Simulation summary

Q: What does r2SCAN+rVV10 give for Li₄Sr₃Ge₄ (Immm, no. 71)?
A: The net magnetic moment μ is 0.0 μB/atom.

Task: estimate the r2SCAN+rVV10 result for Ca₃Pd₂H₇ (Immm, no. 71).
Answer: net magnetic moment μ 0.0 μB/atom

Task: estimate the r²SCAN result for vacancy-ordered double perovskite cesium hexabromostannate(IV).
Answer: net magnetic moment μ 0.0 μB/atom

Task: estimate the r²SCAN result for Dy₂OS₂ (P2₁/c, no. 14) (remark: 4f moments left out).
Answer: net magnetic moment μ 0.0 μB/atom

Q: What does HSE06 give for Hg₂AlPSe₂ (Imm2, no. 44)?
A: The net magnetic moment μ is 0.0 μB/atom.

Q: What does optB86b-vdW give for ordered BiBr₀.₅Cl₀.₅ (Cm, no. 8)?
A: The net magnetic moment μ is 0.0 μB/atom.

Task: estimate the PBEsol result for CuPSe₃ (P3̄1m, no. 162).
Answer: net magnetic moment μ 0.0 μB/atom

Task: estimate the r2SCAN+rVV10 result for Zr₂SnO₆ (C2/m, no. 12).
Answer: net magnetic moment μ 0.0 μB/atom